Calculated properties

o-hafnium oxide in Pca21, Hf-site Sr next to Hf-site Ta, charge 0, spin 1/2, about C1 symmetry, nucleus: Hf with 7 O at 2.02 to 2.25 Å, 2.08 Å from the atom with the most spin by DFT-HSE06 (remark: this charge is never the stable one; the electron may be partly the host's own; the isotropic part lacks core polarization) => isotropic hyperfine coupling constant of ¹⁷⁷Hf -25.7 MHz, ¹⁷⁷Hf anisotropic hyperfine parameter b (A∥ = a + 2b) -0.83 MHz